Calculated properties

At the r2SCAN+rVV10 level, F-43m GaP(110) on P2/c GdTaO4(010), fit 2 shows an ideal work of separation (W_sep) of 0.561 J/m^2, a shortest interatomic distance across the interface of 2.05 angstrom and an interface dipole barrier of 0.827 eV.